Computed values

At the r2SCAN shifted to the HSE06 gap level, HgCdO2 in C2/m shows a computed onset–gap separation (E_onset − E_gap) of 0.62 eV, a direct optical absorption onset E_onset at 10 μm⁻¹ of 3.95 eV, a direct optical absorption coefficient α at λ = 589 nm of 0.19 per μm and a η_max of an ideal 0.5 μm thick solar cell (direct transitions only) of 11.0 %. At the r2SCAN+rVV10 shifted to the HSE06 gap level, C6H4AgN3O3 in P21/c shows an index of refraction at 589 nm along a principal axis tilted 10° from a of 1.71, a 589 nm index of refraction with vibration direction nearly normal to (001) of 1.86 and a refractive index n along [010] at λ = 589 nm of 1.96. At the r2SCAN level, Ir₂RuNi in Pmmm, #47 shows a ρλ product along the least favorable axis of 10.9 ×10⁻¹⁶ Ω m². At the r2SCAN+rVV10 level, La2MgCoTe in P4/mmm shows an interband imaginary permittivity ε″ at 3 eV of 13 and an interband imaginary permittivity ε″ at 5 eV of 9.6. At the r2SCAN level, Li3MgHg2 in P-3m1 shows a density of states at the Fermi energy of 0.29 per eV per atom. According to r2SCAN, SnPd₆La in P4/mmm, #123 has a Sn 5s electron count per atom (filled states) of 1.4, an occupied Sn 5s band center relative to the Fermi level of -7.77 eV, a Sn 5p electron count per atom (filled states) of 2.3 and an occupied Sn 5p band center relative to the Fermi level of -4.51 eV. According to r2SCAN, Al₂V₃Ti₂ in C2/m, #12 has an avg. Bader charge (Ti) of 0.84 e, an avg. Bader charge (V) of -0.18 e and an avg. Bader charge (Al) of -0.58 e. At the r2SCAN level, MoNdBO₆ in P2₁/c, #14 shows an electron m* (∥ b) of 2.8 m₀, an electron m* at 6° relative to the c axis of 6.0 m₀ and an effective mass of electrons at an angle of 6° to the normal of the (100) plane of 20 m₀. According to r2SCAN, ScSnF5 in C2/c has an electron m* at 3° relative to the c axis of 0.56 m₀, an electron m* (∥ b) of 1.4 m₀ and an effective mass of electrons at an angle of 3° to the normal of the (100) plane of 2.8 m₀. At the r2SCAN level, Fe2NiPt in Pmmm shows a site-resolved magnetic moment (Fe) of 3.11 μB, a site-resolved magnetic moment (Ni) of 0.83 μB and a site-resolved magnetic moment (Pt) of 0.36 μB. At the r2SCAN level, ZnAu₂IrSc₄ in R3̄m, #166 shows an avg. Bader charge (Sc) of 1.61 e, an avg. Bader charge (Ir) of -2.15 e, an avg. Bader charge (Au) of -1.77 e and an avg. Bader charge (Zn) of -0.74 e. According to r2SCAN, Mg₁₄CuCaO₁₆ in Pmmm, #47 has a stiffness coefficient c11 of 284 GPa, a stiffness coefficient c12 of 95.8 GPa, a stiffness coefficient c13 of 102 GPa, a stiffness coefficient c22 of 321 GPa, a stiffness coefficient c23 of 94.3 GPa and a stiffness coefficient c33 of 267 GPa.